{"compound": "a-InGaZnO4", "system": "O atom (bonded to 1 In, 1 Ga and 1 Zn; 3.31 Å from the defect) at an O vacancy holding two H (charge 0; as two H on metals; the missing O was bonded to 1 Ga and 2 Zn; nearest metals Zn at 1.5 Å, Zn at 2.7 Å, Zn at 2.8 Å, Zn at 3.5 Å and Ga at 3.5 Å)", "method": "HSE06 on r2SCAN geometries", "remark": "such values missed their lab check; a learned potential made the glass; the structure isn't a minimum in HSE06; includes a lasting rearrangement of the glass", "electric quadrupole coupling constant C_Q of the O-17 nucleus [MHz]": 4.94}